Simulation summary

compound, space group, case, functional, remark, γ_surf [J m-2]
half-Heusler HfNiSi(110) slab, -, 10.1-Å-thick slab, PBEsol, -, 2.56
1T''-niobium ditelluride(010) slab, -, 3.6-Å-thick slab, rev-vdW-DF2, doubtful: it includes the strain energy of another functional's geometry, 0.57
orthorhombic HfPtSi(001) slab, Pnma, 11.3-Å-thick slab, PET-OMAD-S (machine-learned potential), -, 2.40
tetragonal LaScSi(100) slab, I4/mmm, 6.5-Å-thick slab, MACE-MPA-0 (machine-learned potential), -, 1.01